Simulation summary

## MgScNi in P-62m, (10-10) surface, 12.1 Å film
LDA results
DOS near E_F (about ±0.2 eV): 0.898 states/eV per atom

## orthorhombic Al8Ir2W(001) slab in Immm, No. 71, 5.5 Å film
HSEsol+SOC results
DOS near E_F (about ±0.2 eV): 0.411 states/eV per atom

## Ti5RhCo4 in P4/mmm
PBEsol results
remark: doubtful
DOS near E_F (about ±0.2 eV): 1.099 states/eV per atom

## tetragonal Ni5Fe in P4/mmm, No. 123
SOGGA results
DOS near E_F (about ±0.2 eV): 1.317 states/eV per atom
spin polarization ratio near the Fermi energy: -73.16 %
maximum atom-resolved spin moment: 2.621 Bohr magnetons

## tetragonal Ru2LaSi2N(100) slab in I4/mmm, No. 139, 8.1 Å film
r²SCAN+SOC results
remark: doubtful
DOS near E_F (about ±0.2 eV): 0.475 states/eV per atom

## ZrSnTe4 in P2/m, sheet, 2 layers
rMS-RPBEl results
remark: doubtful: the cells may differ in a second way, such as a distortion that only some of them made, so their differences needn't come from the stated change
DOS near E_F (about ±0.2 eV): 0.299 states/eV per atom

## tetragonal Pt5MoV4(110) slab in P4/mmm, No. 123, 7.6 Å film
HSEsol results
DOS near E_F (about ±0.2 eV): 0.802 states/eV per atom

## cubic BiIrSc in F-43m, No. 216
HSE06 results
DOS near E_F (about ±0.2 eV): 0.648 states/eV per atom
mean Fermi speed: 5.225 10⁵ m/s

## TiAuZn2 in F-43m, (110) surface, 4.4 Å film
r²SCAN results
DOS near E_F (about ±0.2 eV): 0.922 states/eV per atom

## Zr2TaS6 in C2/m
HSE06+D3(BJ) results
DOS near E_F (about ±0.2 eV): 0.245 states/eV per atom

## hexagonal AlMgCa(10-10) slab in P-62m, No. 189, 20.3 Å film
SG4 results
remark: doubtful
DOS near E_F (about ±0.2 eV): 0.630 states/eV per atom

## hexagonal Ir3ZrY2(10-10) slab in P63/mmc, No. 194, 9.8 Å film
HSE06 results
DOS near E_F (about ±0.2 eV): 0.535 states/eV per atom